DFT results

[GFN1-xTB (tight binding)] W3NbS5Se3 in P3m1 (remark: doubtful: it relaxed to a cell whose proportions differ from the given one's by over 8%): density of states within about 0.4 eV of the Fermi level = 0.319 states/eV per atom
[PBEsol] Co2 Ge1 in No. 62, ε_[100] = -2.25%, uniaxial: density of states within about 0.4 eV of the Fermi level = 1.052 states/eV per atom, spin polarisation near the Fermi level = -34.11 %, largest spin moment on one atom = 0.823 μB
[PBEsol] C3 Hf1 Si3 Ta5 in No. 8: density of states within about 0.4 eV of the Fermi level = 0.400 states/eV per atom
[GFN1-xTB (tight binding)] Mo1 S8 V1 W2 in No. 25, -0.75% equibiaxial strain in (010): density of states within about 0.4 eV of the Fermi level = 0.372 states/eV per atom, energy relative to the unstrained cell = 0.979 meV/atom, mean in-plane stress, positive in tension = -1.391 GPa
[PBEsol+D3(BJ)] Cu1 O1 in No. 194 (remark: doubtful): density of states within about 0.4 eV of the Fermi level = 0.941 states/eV per atom
[PBE] C3 Ge3 Nb1 Si5 in No. 156, +2.4% equibiaxial strain in (0001): density of states within about 0.4 eV of the Fermi level = 0.275 states/eV per atom, energy relative to the unstrained cell = 6.879 meV/atom, mean in-plane stress, positive in tension = 3.325 GPa
[PBEsol] Co2Al5 in P63/mmc, +1.6% biaxial strain in the (0001) plane: density of states within about 0.4 eV of the Fermi level = 0.295 states/eV per atom, energy relative to the unstrained cell = 6.135 meV/atom, mean in-plane stress, positive in tension = 4.557 GPa
[PBE+D3(BJ)] S1 Se3 Ta1 W1 in No. 6: density of states within about 0.4 eV of the Fermi level = 0.356 states/eV per atom
[LDA] Ta3WC4 in C2/c, +0.8% uniaxial strain along [100]: density of states within about 0.4 eV of the Fermi level = 0.326 states/eV per atom, energy relative to the unstrained cell = 1.109 meV/atom, uniaxial stress, positive in tension = 4.035 GPa
[r2SCAN] C2 Si1 Ta1 in No. 156, ordered P3m1 structure with 38% unlike-atom pairs (remark: doubtful: the average over energy may be far from the value at the Fermi level itself, and can even change the other way): density of states within about 0.4 eV of the Fermi level = 0.284 states/eV per atom
[PBEsol] Al1 Mn1 Ru2 in No. 139, -1% equibiaxial strain in (001): density of states within about 0.4 eV of the Fermi level = 0.452 states/eV per atom, largest spin moment on one atom = 2.391 μB, energy relative to the unstrained cell = 3.431 meV/atom, mean in-plane stress, positive in tension = -4.247 GPa
[PBE] Ru2CoIrSi8 in R3m, at 12 GPa: density of states within about 0.4 eV of the Fermi level = 0.371 states/eV per atom
[PBE] Al4 W1 in No. 8, +1% axial strain along [001] at fixed cross-section (remark: doubtful): density of states within about 0.4 eV of the Fermi level = 0.279 states/eV per atom
[PBE+D3(BJ)] Se2 Ta1 Te2 Y1 in No. 187: density of states within about 0.4 eV of the Fermi level = 0.839 states/eV per atom
[PW91] Hf3 Si5 Ti2 Zr2 in No. 5, P = 3 GPa: density of states within about 0.4 eV of the Fermi level = 0.695 states/eV per atom
[PBEsol] Nb2 O8 Ta1 V1 in No. 35 (remark: not the ground state): density of states within about 0.4 eV of the Fermi level = 0.475 states/eV per atom, spin polarisation near the Fermi level = 26.72 %, largest spin moment on one atom = 1.550 μB